Relaxed structures from a DFT study of the reaction CH3* + H* → CH4(g) (recombinative desorption) at facing atoms of two dimer rows (Ge-CH3 and Ge-H) on otherwise clean Si(001)-2×1

They can include metastable forms and reference structures, such as a clean host or a free molecule. Learned potentials proposed many of the starting structures, and made any amorphous part.

A slab (CGe2H36Si110), relaxed in r2SCAN+rVV10 with the first 64 atoms held:
149
Lattice="15.3748 0 0 0 15.3748 0 0 0 25" pbc="T T F"
H 1.922 0.789 6
H 5.766 0.789 6
H 9.609 0.789 6
H 13.453 0.789 6
H 1.922 3.055 6
H 5.766 3.055 6
H 9.609 3.055 6
H 13.453 3.055 6
H 1.922 4.633 6
H 5.766 4.633 6
H 9.609 4.633 6
H 13.453 4.633 6
H 1.922 6.899 6
H 5.766 6.899 6
H 9.609 6.899 6
H 13.453 6.899 6
H 1.922 8.476 6
H 5.766 8.476 6
H 9.609 8.476 6
H 13.453 8.476 6
H 1.922 10.742 6
H 5.766 10.742 6
H 9.609 10.742 6
H 13.453 10.742 6
H 1.922 12.32 6
H 5.766 12.32 6
H 9.609 12.32 6
H 13.453 12.32 6
H 1.922 14.586 6
H 5.766 14.586 6
H 9.609 14.586 6
H 13.453 14.586 6
Si 1.922 1.922 6.968
Si 5.766 1.922 6.968
Si 9.609 1.922 6.968
Si 13.453 1.922 6.968
Si 1.922 5.766 6.968
Si 5.766 5.766 6.968
Si 9.609 5.766 6.968
Si 13.453 5.766 6.968
Si 1.922 9.609 6.968
Si 5.766 9.609 6.968
Si 9.609 9.609 6.968
Si 13.453 9.609 6.968
Si 1.922 13.453 6.968
Si 5.766 13.453 6.968
Si 9.609 13.453 6.968
Si 13.453 13.453 6.968
Si 0 1.922 8.327
Si 3.844 1.922 8.327
Si 7.687 1.922 8.327
Si 11.531 1.922 8.327
Si 0 5.766 8.327
Si 3.844 5.766 8.327
Si 7.687 5.766 8.327
Si 11.531 5.766 8.327
Si 0 9.609 8.327
Si 3.844 9.609 8.327
Si 7.687 9.609 8.327
Si 11.531 9.609 8.327
Si 0 13.453 8.327
Si 3.844 13.453 8.327
Si 7.687 13.453 8.327
Si 11.531 13.453 8.327
Si 3.915 0 9.68
Si 7.673 0 9.679
Si 11.589 0 9.679
Si 15.355 0 9.689
Si 3.867 3.847 9.692
Si 7.641 3.842 9.68
Si 11.536 3.841 9.681
Si 15.308 3.845 9.686
Si 3.919 7.687 9.681
Si 7.684 7.687 9.687
Si 11.582 7.687 9.681
Si 15.343 7.687 9.682
Si 3.867 11.528 9.692
Si 7.641 11.533 9.681
Si 11.536 11.534 9.682
Si 15.308 11.53 9.686
Si 1.961 0 10.936
Si 9.635 0 10.936
Si 1.948 7.688 10.916
Si 1.889 3.846 10.953
Si 9.584 3.857 10.961
Si 9.642 7.687 10.961
Si 1.889 11.528 10.952
Si 9.584 11.517 10.962
Si 5.799 0 11.137
Si 13.474 0.001 11.141
Si 5.755 3.838 11.132
Si 13.413 3.837 11.131
Si 5.804 7.688 11.141
Si 13.467 7.688 11.138
Si 5.755 11.537 11.132
Si 13.413 11.538 11.13
Si 1.924 1.92 12.278
Si 9.612 1.918 12.261
Si 1.921 5.792 12.269
Si 9.6 5.769 12.291
Si 1.922 9.582 12.269
Si 9.6 9.605 12.291
Si 1.924 13.455 12.277
Si 9.612 13.457 12.26
Si 5.787 1.918 12.545
Si 13.425 1.921 12.548
Si 5.846 5.754 12.535
Si 13.396 5.756 12.531
Si 5.846 9.621 12.535
Si 13.396 9.62 12.53
Si 5.786 13.456 12.546
Si 13.425 13.455 12.548
Si 3.8 5.763 13.733
Si 3.8 9.613 13.733
Si 3.761 1.792 13.804
Si 11.405 1.821 13.811
Si 0.087 2.013 13.792
Si 7.805 2.025 13.805
Si 0.05 5.636 13.769
Si 7.842 5.717 13.822
Si 11.407 5.898 13.834
Si 11.408 9.477 13.834
Si 0.05 9.737 13.768
Si 7.841 9.656 13.822
Si 7.806 13.348 13.805
Si 0.087 13.361 13.791
Si 3.761 13.584 13.804
Si 11.404 13.556 13.81
Si 0.989 -0.001 14.545
Si 8.685 0 14.535
Si 2.841 3.793 14.526
Si 10.526 3.863 14.527
Si 10.527 11.513 14.526
Si 2.842 11.583 14.526
Si 0.746 7.687 14.564
Ge 3.135 7.688 14.995
Ge 8.438 7.686 15.075
Si 0.616 3.837 15.235
Si 8.308 3.853 15.228
Si 0.617 11.537 15.234
Si 8.308 11.521 15.227
Si 3.22 0.001 15.276
Si 10.905 0.001 15.27
Si 10.93 7.688 15.33
H 3.501 7.688 16.482
H 6.488 7.686 16.728
C 7.572 7.686 16.846
H 7.873 6.796 17.398
H 7.873 8.575 17.399

A slab (Ge2H32Si110), relaxed in r2SCAN+rVV10 with the first 64 atoms held:
144
Lattice="15.3748 0 0 0 15.3748 0 0 0 25" pbc="T T F"
H 1.922 0.789 6
H 5.766 0.789 6
H 9.609 0.789 6
H 13.453 0.789 6
H 1.922 3.055 6
H 5.766 3.055 6
H 9.609 3.055 6
H 13.453 3.055 6
H 1.922 4.633 6
H 5.766 4.633 6
H 9.609 4.633 6
H 13.453 4.633 6
H 1.922 6.899 6
H 5.766 6.899 6
H 9.609 6.899 6
H 13.453 6.899 6
H 1.922 8.476 6
H 5.766 8.476 6
H 9.609 8.476 6
H 13.453 8.476 6
H 1.922 10.742 6
H 5.766 10.742 6
H 9.609 10.742 6
H 13.453 10.742 6
H 1.922 12.32 6
H 5.766 12.32 6
H 9.609 12.32 6
H 13.453 12.32 6
H 1.922 14.586 6
H 5.766 14.586 6
H 9.609 14.586 6
H 13.453 14.586 6
Si 1.922 1.922 6.968
Si 5.766 1.922 6.968
Si 9.609 1.922 6.968
Si 13.453 1.922 6.968
Si 1.922 5.766 6.968
Si 5.766 5.766 6.968
Si 9.609 5.766 6.968
Si 13.453 5.766 6.968
Si 1.922 9.609 6.968
Si 5.766 9.609 6.968
Si 9.609 9.609 6.968
Si 13.453 9.609 6.968
Si 1.922 13.453 6.968
Si 5.766 13.453 6.968
Si 9.609 13.453 6.968
Si 13.453 13.453 6.968
Si 0 1.922 8.327
Si 3.844 1.922 8.327
Si 7.687 1.922 8.327
Si 11.531 1.922 8.327
Si 0 5.766 8.327
Si 3.844 5.766 8.327
Si 7.687 5.766 8.327
Si 11.531 5.766 8.327
Si 0 9.609 8.327
Si 3.844 9.609 8.327
Si 7.687 9.609 8.327
Si 11.531 9.609 8.327
Si 0 13.453 8.327
Si 3.844 13.453 8.327
Si 7.687 13.453 8.327
Si 11.531 13.453 8.327
Si 3.907 0 9.68
Si 7.672 0 9.687
Si 11.595 0 9.68
Si 15.36 0 9.686
Si 3.862 3.841 9.682
Si 7.634 3.841 9.681
Si 11.55 3.84 9.68
Si 15.323 3.842 9.682
Si 3.895 7.687 9.69
Si 7.663 7.687 9.688
Si 11.58 7.687 9.689
Si 15.351 7.687 9.686
Si 3.862 11.534 9.682
Si 7.634 11.534 9.681
Si 11.55 11.534 9.68
Si 15.323 11.533 9.681
Si 1.955 0 10.942
Si 9.644 0 10.941
Si 1.901 3.844 10.949
Si 9.589 3.843 10.945
Si 1.901 11.53 10.949
Si 9.589 11.531 10.945
Si 1.937 7.687 10.955
Si 9.624 7.687 10.958
Si 5.79 0 11.141
Si 13.479 0 11.14
Si 5.742 3.83 11.129
Si 13.43 3.833 11.128
Si 5.784 7.688 11.148
Si 13.47 7.687 11.143
Si 5.742 11.545 11.129
Si 13.43 11.541 11.127
Si 1.92 1.919 12.272
Si 9.608 1.92 12.269
Si 1.886 5.767 12.277
Si 9.578 5.763 12.277
Si 1.887 9.607 12.277
Si 9.578 9.611 12.277
Si 1.921 13.456 12.272
Si 9.608 13.455 12.267
Si 13.448 1.92 12.548
Si 5.785 5.744 12.536
Si 13.47 5.748 12.534
Si 5.784 9.632 12.536
Si 13.47 9.627 12.533
Si 13.448 13.455 12.547
Si 5.759 1.917 12.552
Si 5.76 13.458 12.553
Si 3.734 1.794 13.815
Si 11.424 1.802 13.81
Si 0.098 2.021 13.802
Si 7.789 2.014 13.801
Si 7.795 5.632 13.8
Si 0.103 5.665 13.804
Si 3.75 5.758 13.758
Si 11.44 5.78 13.766
Si 3.75 9.618 13.759
Si 11.441 9.594 13.767
Si 0.102 9.709 13.803
Si 7.795 9.743 13.8
Si 0.098 13.353 13.8
Si 7.79 13.361 13.801
Si 3.734 13.581 13.816
Si 11.424 13.573 13.808
Si 0.982 0 14.539
Si 8.689 0 14.532
Si 2.801 3.788 14.54
Si 10.494 3.799 14.544
Si 2.799 11.588 14.54
Si 10.494 11.575 14.542
Si 0.633 7.687 14.859
Ge 8.344 7.688 14.896
Si 10.719 7.687 14.908
Ge 3.016 7.688 14.966
Si 3.204 0.001 15.281
Si 10.912 -0.001 15.278
Si 0.586 3.836 15.258
Si 8.277 3.821 15.262
Si 0.585 11.538 15.257
Si 8.278 11.553 15.262

A slab (CGe2H38Si110), relaxed in r2SCAN+rVV10 with the first 64 atoms held:
151
Lattice="15.3748 0 0 0 15.3748 0 0 0 25" pbc="T T F"
H 1.922 0.789 6
H 5.766 0.789 6
H 9.609 0.789 6
H 13.453 0.789 6
H 1.922 3.055 6
H 5.766 3.055 6
H 9.609 3.055 6
H 13.453 3.055 6
H 1.922 4.633 6
H 5.766 4.633 6
H 9.609 4.633 6
H 13.453 4.633 6
H 1.922 6.899 6
H 5.766 6.899 6
H 9.609 6.899 6
H 13.453 6.899 6
H 1.922 8.476 6
H 5.766 8.476 6
H 9.609 8.476 6
H 13.453 8.476 6
H 1.922 10.742 6
H 5.766 10.742 6
H 9.609 10.742 6
H 13.453 10.742 6
H 1.922 12.32 6
H 5.766 12.32 6
H 9.609 12.32 6
H 13.453 12.32 6
H 1.922 14.586 6
H 5.766 14.586 6
H 9.609 14.586 6
H 13.453 14.586 6
Si 1.922 1.922 6.968
Si 5.766 1.922 6.968
Si 9.609 1.922 6.968
Si 13.453 1.922 6.968
Si 1.922 5.766 6.968
Si 5.766 5.766 6.968
Si 9.609 5.766 6.968
Si 13.453 5.766 6.968
Si 1.922 9.609 6.968
Si 5.766 9.609 6.968
Si 9.609 9.609 6.968
Si 13.453 9.609 6.968
Si 1.922 13.453 6.968
Si 5.766 13.453 6.968
Si 9.609 13.453 6.968
Si 13.453 13.453 6.968
Si 0 1.922 8.327
Si 3.844 1.922 8.327
Si 7.687 1.922 8.327
Si 11.531 1.922 8.327
Si 0 5.766 8.327
Si 3.844 5.766 8.327
Si 7.687 5.766 8.327
Si 11.531 5.766 8.327
Si 0 9.609 8.327
Si 3.844 9.609 8.327
Si 7.687 9.609 8.327
Si 11.531 9.609 8.327
Si 0 13.453 8.327
Si 3.844 13.453 8.327
Si 7.687 13.453 8.327
Si 11.531 13.453 8.327
Si 3.907 0 9.681
Si 7.672 0 9.687
Si 11.595 0 9.682
Si 15.358 0 9.689
Si 3.86 3.842 9.686
Si 7.636 3.843 9.685
Si 11.55 3.841 9.686
Si 15.321 3.842 9.685
Si 3.9 7.687 9.679
Si 7.66 7.687 9.679
Si 11.587 7.687 9.679
Si 15.347 7.687 9.679
Si 3.86 11.533 9.686
Si 7.635 11.532 9.685
Si 11.549 11.533 9.686
Si 15.321 11.533 9.685
Si 1.956 0 10.943
Si 9.643 0 10.943
Si 1.941 7.688 10.928
Si 9.627 7.687 10.929
Si 1.898 3.847 10.956
Si 9.589 3.849 10.956
Si 1.898 11.527 10.956
Si 9.589 11.526 10.956
Si 5.791 0 11.142
Si 13.478 0 11.146
Si 5.742 3.837 11.132
Si 13.43 3.836 11.135
Si 5.782 7.688 11.138
Si 13.469 7.688 11.137
Si 5.742 11.538 11.132
Si 13.43 11.539 11.135
Si 1.921 1.918 12.278
Si 9.605 1.919 12.276
Si 1.889 5.779 12.261
Si 9.576 5.779 12.263
Si 1.889 9.596 12.261
Si 9.576 9.596 12.263
Si 1.92 13.456 12.277
Si 9.606 13.456 12.275
Si 5.784 5.754 12.534
Si 13.468 5.756 12.535
Si 5.784 9.621 12.534
Si 13.467 9.619 12.534
Si 5.759 1.92 12.551
Si 13.446 1.92 12.557
Si 5.759 13.455 12.551
Si 13.446 13.455 12.557
Si 3.739 5.784 13.746
Si 3.738 9.592 13.746
Si 3.737 1.797 13.819
Si 11.419 1.803 13.818
Si 0.099 2.019 13.811
Si 7.784 2.016 13.807
Si 0.115 5.707 13.795
Si 7.804 5.696 13.792
Si 11.426 5.805 13.755
Si 11.425 9.57 13.755
Si 0.114 9.668 13.795
Si 7.804 9.678 13.793
Si 0.099 13.356 13.81
Si 7.785 13.358 13.806
Si 3.736 13.579 13.819
Si 11.418 13.572 13.818
Si 2.808 3.801 14.533
Si 10.49 3.813 14.532
Si 2.806 11.575 14.533
Si 10.49 11.562 14.532
Si 0.995 0 14.551
Si 8.671 0 14.551
Si 0.609 7.688 14.977
Ge 3.049 7.688 15.039
Ge 8.313 7.687 15.038
Si 10.763 7.688 15.01
Si 0.597 3.859 15.231
Si 8.278 3.852 15.226
Si 0.595 11.516 15.231
Si 8.278 11.522 15.226
Si 3.221 0 15.289
Si 10.897 0 15.283
H 0.102 7.687 16.381
H 11.354 7.688 16.38
H 3.644 7.688 16.454
H 6.529 7.683 16.845
C 7.618 7.686 16.877
H 7.965 6.797 17.401
H 7.959 8.579 17.4

A slab (CGe2H36Si110), relaxed in r2SCAN+rVV10 with the first 64 atoms held:
149
Lattice="15.3748 0 0 0 15.3748 0 0 0 25" pbc="T T F"
H 1.922 0.789 6
H 5.766 0.789 6
H 9.609 0.789 6
H 13.453 0.789 6
H 1.922 3.055 6
H 5.766 3.055 6
H 9.609 3.055 6
H 13.453 3.055 6
H 1.922 4.633 6
H 5.766 4.633 6
H 9.609 4.633 6
H 13.453 4.633 6
H 1.922 6.899 6
H 5.766 6.899 6
H 9.609 6.899 6
H 13.453 6.899 6
H 1.922 8.476 6
H 5.766 8.476 6
H 9.609 8.476 6
H 13.453 8.476 6
H 1.922 10.742 6
H 5.766 10.742 6
H 9.609 10.742 6
H 13.453 10.742 6
H 1.922 12.32 6
H 5.766 12.32 6
H 9.609 12.32 6
H 13.453 12.32 6
H 1.922 14.586 6
H 5.766 14.586 6
H 9.609 14.586 6
H 13.453 14.586 6
Si 1.922 1.922 6.968
Si 5.766 1.922 6.968
Si 9.609 1.922 6.968
Si 13.453 1.922 6.968
Si 1.922 5.766 6.968
Si 5.766 5.766 6.968
Si 9.609 5.766 6.968
Si 13.453 5.766 6.968
Si 1.922 9.609 6.968
Si 5.766 9.609 6.968
Si 9.609 9.609 6.968
Si 13.453 9.609 6.968
Si 1.922 13.453 6.968
Si 5.766 13.453 6.968
Si 9.609 13.453 6.968
Si 13.453 13.453 6.968
Si 0 1.922 8.327
Si 3.844 1.922 8.327
Si 7.687 1.922 8.327
Si 11.531 1.922 8.327
Si 0 5.766 8.327
Si 3.844 5.766 8.327
Si 7.687 5.766 8.327
Si 11.531 5.766 8.327
Si 0 9.609 8.327
Si 3.844 9.609 8.327
Si 7.687 9.609 8.327
Si 11.531 9.609 8.327
Si 0 13.453 8.327
Si 3.844 13.453 8.327
Si 7.687 13.453 8.327
Si 11.531 13.453 8.327
Si 3.909 0 9.679
Si 7.671 0 9.685
Si 11.594 0 9.681
Si 15.359 0 9.687
Si 3.86 3.842 9.684
Si 7.636 3.843 9.683
Si 11.548 3.842 9.686
Si 15.323 3.842 9.686
Si 3.898 7.687 9.683
Si 7.664 7.687 9.683
Si 11.585 7.687 9.681
Si 15.349 7.687 9.68
Si 3.86 11.533 9.684
Si 7.635 11.532 9.683
Si 11.548 11.533 9.686
Si 15.323 11.533 9.686
Si 1.957 0 10.938
Si 9.641 0 10.941
Si 1.938 7.687 10.937
Si 9.63 7.688 10.941
Si 1.9 3.846 10.96
Si 9.587 3.85 10.957
Si 1.9 11.528 10.959
Si 9.587 11.525 10.957
Si 5.792 0 11.14
Si 13.478 0 11.143
Si 5.742 3.835 11.127
Si 13.43 3.833 11.133
Si 5.783 7.688 11.14
Si 13.469 7.688 11.135
Si 5.742 11.54 11.127
Si 13.43 11.542 11.133
Si 1.924 1.915 12.275
Si 9.606 1.919 12.273
Si 1.893 5.779 12.27
Si 9.574 5.777 12.274
Si 1.893 9.596 12.271
Si 9.574 9.598 12.274
Si 1.924 13.458 12.274
Si 9.606 13.457 12.272
Si 5.76 1.92 12.547
Si 5.784 5.749 12.53
Si 13.467 5.755 12.529
Si 5.784 9.626 12.53
Si 13.467 9.62 12.528
Si 5.76 13.455 12.548
Si 13.446 1.918 12.555
Si 13.446 13.457 12.555
Si 3.747 5.777 13.749
Si 3.746 9.599 13.749
Si 3.741 1.794 13.815
Si 11.418 1.804 13.815
Si 0.102 2.011 13.805
Si 7.784 2.019 13.802
Si 0.105 5.695 13.795
Si 7.796 5.686 13.795
Si 11.438 5.802 13.764
Si 11.438 9.574 13.764
Si 0.105 9.68 13.795
Si 7.796 9.688 13.795
Si 0.102 13.362 13.803
Si 7.784 13.355 13.802
Si 3.74 13.582 13.814
Si 11.417 13.572 13.815
Si 1.008 -0.001 14.547
Si 8.664 -0.001 14.544
Si 2.813 3.795 14.529
Si 10.493 3.815 14.534
Si 2.812 11.58 14.528
Si 10.493 11.561 14.534
Si 0.626 7.688 14.914
Ge 3.054 7.688 15.034
Ge 8.283 7.687 15.034
Si 10.735 7.688 14.962
Si 0.601 3.848 15.223
Si 8.279 3.848 15.231
Si 0.6 11.527 15.225
Si 8.278 11.526 15.231
Si 3.234 0 15.292
Si 10.888 0 15.275
H 3.633 7.688 16.454
H 6.509 7.682 16.846
C 7.599 7.687 16.875
H 7.949 6.797 17.397
H 7.941 8.58 17.395
